First-principles data

crystal; space group; case; method; remark; result
gas-phase reaction Ta(OEt)5 + NH3 → Ta(NH2)(OEt)4 + EtOH; -; -; PBE0-D3(BJ); "not checked against measurements; the saddle lies below the separated products; the barrier from the reactants' complex may be much higher"; "one-step enthalpic barrier at 298 K, measured from the isolated reactants 8.9 kJ mol⁻¹; activation entropy at 298 K and 1 bar for a single step, relative to separated reactants -162 J/(mol K)"
fcc-Cu(111)/rs-ZrN(001)/fcc-Cu(111) with a 4-atomic-layer ZrN film; -; stack order bottom-up, domain matching of 15:8:15 surface cells, strains within 1.7%, close-packed directions coincident, electrodes aligned; DFT (r2SCAN); an idealized interface; "lower-interface interlayer spacing, Cu–ZrN 2.67 Å; shortest Cu-N contact at the bottom ZrN-on-Cu interface 2.36 Å; shortest Cu-Zr contact at the bottom ZrN-on-Cu interface 2.73 Å"
amorphous Si2N2O with 1.7 NH2, 3.4 OH and 3.4 NH per nm²; -; reaction N-H* + GeH4 → N-GeH3* + H2, 1.18 nm² cell; r²SCAN+rVV10; "its edge-sharing tetrahedra may be unusually reactive; one patch of a glass that a learned potential made; the slab has a lower form"; Ge-N distance of the bond formed in the reaction, in the product geometry 1.85 Å
clean C54-TiSi₂(001); -; "reaction [C5H4N]* + Ru(tmm)(CO)3 → [C5H4N]Ru(tmm)(CO)2* + CO (Ru(tmm)(CO)3 = tricarbonyl(trimethylenemethane)ruthenium) at a full inhibitor layer of pyridine (bound by pyridine → C5H4N* + H*; 3.8 per nm²), cell footprint 1.57 nm², gas pressure set to 10 Pa"; transition-state theory on r²SCAN+rVV10; "not checked against measurements; from a constrained structure, not a true saddle; the slab has a lower form; with estimated vibrations"; "log10 of the first-order pre-exponential factor for reaction of the adsorbed species in s⁻¹ at 250 °C 11.4; log10 of the surface reaction rate constant relative to the adsorbed state, k in s⁻¹, T = 250 °C -29.4"
the gas-phase reaction [Cu(OiPr)]2 → 2 Cu(OiPr); -; -; ωB97M(2)//PBE0-D3(BJ); not checked against measurements; dissociation enthalpy (T = 298 K) 245.6 kJ mol⁻¹
ferroelectric lithium tantalate; R3c, #161; indium at the tantalum position, chemical potentials referenced to the elemental phases; rev-vdW-DF2 with HSE06 band edges; not checked against measurements; "defect formation energy E^f for a mid-gap Fermi level 6.43 eV; equilibrium charge state for a mid-gap Fermi level -2 e"
a 3-atom W cluster on bare α-Al2O3(0001); -; lowest heaped or upright form; r²SCAN+rVV10; -; "closest W···W contact within the cluster 2.26 Å; shortest distance to a surface O atom 2.09 Å; Bader net charge on the supported cluster (positive = electron-deficient) 0.10 e; net spin magnetisation of the cluster by Hirshfeld partitioning 0.1 μB; binding energy of the cluster to the surface, relative to the free cluster in the same frozen geometry (positive if bound) 5.24 eV"
tetragonal barium titanate; P4mm, #99; molybdenum at the titanium position; DD-RSH-CAM; the perfect host is probably unstable at 0 K; "nearest-neighbor Mo-O distance (charge state +2) 1.78 Å; magnitude of the Mo displacement from its lattice site for defect charge +2 0.05 Å; nearest-neighbor Mo-O distance (charge state +1) 1.85 Å; magnitude of the Mo displacement from its lattice site for defect charge +1 0.07 Å; nearest-neighbor Mo-O distance (charge state -1) 2.09 Å; magnitude of the Mo displacement from its lattice site for defect charge -1 0.12 Å"
gas-phase dissociative ionization e⁻ + MgCl(OMe) → MgCl + OCH3⁺ (rearranged) + 2 e⁻; -; -; ωB97M-V//ωB97X-D3(BJ); not checked against measurements; 0 K thermochemical limit for the reaction 11.21 eV
gas-phase dissociation SiMe2(OSiMe3) → SiMe(OSiMe3) + CH3; -; -; ωB97M-V//ωB97X-D3(BJ); not checked against measurements; bond cleavage energy at 0 K 2.19 eV
alpha-quartz silica; P3₂21, #154; vacant oxygen site paired with phosphorus at the silicon position, N↑ − N↓ equivalent to 0 μB at q = +3 and 1 μB at q = +2, higher-lying local minimum at q = +2; DD-r²SCAN; "it has rearranged away from the named sites; the pair isn't bound at some charges; an unsure charge correction"; "transition level ε(3+/2+) measured from the VBM 4.81 eV; transition level ε(3+/2+) measured down from the CBM 5.77 eV"
neutral Si atom interacting with a neutral S atom in vacuum; -; lowest state found, referenced to the free atoms; scalar-relativistic MP2; not checked against measurements; "pair potential V(r) at r = 0.125 Å 11286.9 eV; pair potential V(r) at r = 0.15 Å 8266.9 eV; pair potential V(r) at r = 0.2 Å 4798.9 eV; pair potential V(r) at r = 0.25 Å 3015.5 eV; pair potential V(r) at r = 0.3 Å 2031.9 eV; pair potential V(r) at r = 0.4 Å 1100.3 eV"
the gas-phase reaction Zr(allyl)Cl3 → ZrCl3 + allyl; -; -; a collision-limit estimate on ωB97M-V//PBE0-D3(BJ); not checked against measurements; "upper bound on log10(k∞/s⁻¹) at 200 °C -10.4; upper bound on log10(k∞/s⁻¹) at 300 °C -5.4; upper bound on log10(k∞/s⁻¹) at 400 °C -1.8"
the reaction CH3C(C)(CH3)NH2* → CH3C(C)CH3* + NH2* on Ru(0001); -; -; harmonic transition-state theory on r²SCAN+rVV10//rev-vdW-DF2; the same calculation in rev-vdW-DF2 missed its lab check on barriers; "decadic logarithm of the forward rate coefficient in s⁻¹ at 200 °C 3.6; decadic logarithm of the forward rate coefficient in s⁻¹ at 300 °C 5.4; decadic logarithm of the forward rate coefficient in s⁻¹ at 400 °C 6.6; log10(k_rev/s⁻¹) at 300 °C, per site at unit coverages 0.1"
ferroelectric orthorhombic zirconia; -; antimony at the zirconium position; r²SCAN with HSE06 band edges; "such peaks were too low in GaN; this method missed its lab check on levels"; vertical emission energy for radiative hole capture by the -1 state 1.98 eV
gaseous CoH(NH2)Cp(CO); -; -; ωB97X-D3(BJ); -; dipole moment 2.17 D